Calculated properties

GW (G0W0@LDA) run on YScO3 in P3m1 finished: theoretical direct band gap = 6.039 eV
PET-OMat-S (machine-learned potential) run on La3MnAl2O9 in P4/mmm, tetragonal finished: cell volume per atom = 11.4 Å3/atom
DFT-PBEsol run on ordered CuS0.5Se0.5 in P-6m2, hexagonal finished: formation enthalpy = -0.09 eV per atom
DFT-PBEsol run on PtPdGeSi in Pmn21, orthorhombic finished: cell volume per atom = 15.3 Å3/atom
DFT (LDA) run on Pb3SnSTe3 in P4/mmm, tetragonal, +0.5% isotropic strain within the (001) plane finished: strain energy E_s = 0.703 meV per atom, average in-plane stress (tensile positive) = 0.737 GPa
DFT-PBEsol run on Li2TaNbO6 in P4/m, at 4 GPa finished: relative volume change = -2.442 %
DFT-PBE run on AuSn8Sb in C222 finished: cell volume per atom = 28.8 Å3/atom
DFT (LDA) run on ordered GaP0.375As0.25Sb0.375 in Pm, monoclinic finished: cell volume per atom = 23.4 Å3/atom